Computed values

O diffusion along the Σ19 (116)[1-10] symmetric tilt grain boundary in bcc W was studied in RPBE (remark: the same calculation in r2SCAN missed its lab check), where its segregation energy referenced to the solute's lowest-energy site in bulk W (negative values favor segregation) equals -3.33 eV.